Computed values

crystal	case	functional	(1+/1-) defect level above the top of the valence band [eV]	(1+/1-) defect level below the bottom of the conduction band [eV]
chalcopyrite BeSiAs2	interstitial hydrogen	HSE06 hybrid DFT	0.90	0.76